Computed values

monoclinic Tl2HfSe3 [P21/m, no. 11], start: r²SCAN, carriers: holes / G0W0@r²SCAN, with spin-orbit coupling where it matters, averaged at 300 K, over all directions / average hole effective mass (G0W0): 0.31 m₀